Computed values

crystal, symmetry, case, theory, remark, result
AsGeRu2Sr, I4mm, (001) plane strained biaxially by +2%, HISS, -, "density of states within about 0.2 eV of the Fermi energy 0.334 states/eV per atom; energy relative to the unstrained structure 12.95 meV/atom; average in-plane normal stress (+ tensile, − compressive) 5.378 GPa"
Ga2Mg, P6/mmm, -, r²SCAN, -, density of states within about 0.2 eV of the Fermi energy 0.284 states/eV per atom; Fermi velocity averaged over the Fermi surface 13.71 10⁵ m/s
S4VW2, C2/m, -, optB88-vdW, -, density of states within about 0.2 eV of the Fermi energy 0.503 states/eV per atom; electron spin polarization in an energy window around EF 4.69 %; maximum spin magnetic moment on a single atom 2.030 Bohr magnetons
C5Si2Ta2V, P3m1, -, PBEsol, -, density of states within about 0.2 eV of the Fermi energy 0.425 states/eV per atom
HfS, P63/mmc, at the lattice parameters of TiS, AM05, -, density of states within about 0.2 eV of the Fermi energy 0.343 states/eV per atom; Fermi velocity averaged over the Fermi surface 5.004 10⁵ m/s
MoGeO2, C2/m, -, LDA+SOC, doubtful, density of states within about 0.2 eV of the Fermi energy 0.337 states/eV per atom
AuTaTi, P4/nmm, -, PBEsol, -, density of states within about 0.2 eV of the Fermi energy 0.908 states/eV per atom; G_VRH 67.19 GPa; isotropic Young's modulus in the Voigt–Reuss–Hill (VRH) scheme 178.7 GPa; c11 228.7 GPa; c12 135.8 GPa; c13 150.3 GPa
NiPt7, Fm-3m, (001) plane strained biaxially by +2%, optB88-vdW, -, density of states within about 0.2 eV of the Fermi energy 1.750 states/eV per atom; electron spin polarization in an energy window around EF -23.91 %; maximum spin magnetic moment on a single atom 0.860 Bohr magnetons
C4GaTa2Ti, P2/m, -, vdW-DF2, -, density of states within about 0.2 eV of the Fermi energy 0.260 states/eV per atom
Ag2LiSi, Fm-3m, -, HISS, -, density of states within about 0.2 eV of the Fermi energy 0.203 states/eV per atom; Fermi velocity averaged over the Fermi surface 13.10 10⁵ m/s
AgPd5Se, P4/mmm, -, r²SCAN, doubtful, density of states within about 0.2 eV of the Fermi energy 0.472 states/eV per atom
Cu2PbS2Se, Imm2, -, r²SCAN+D3(BJ), -, density of states within about 0.2 eV of the Fermi energy 0.625 states/eV per atom